Hf3Zr3IrSb2 (P31m), neutral antisite Zr on the Hf sublattice, vs. pure elements, 27 atoms/cell by PBEsol → formation enthalpy -0.1 eV
Zn2SSe (P1), neutral missing S atom (site 3 of 3), vs. pure elements, 36 atoms/cell by r2SCAN → formation enthalpy 4.1 eV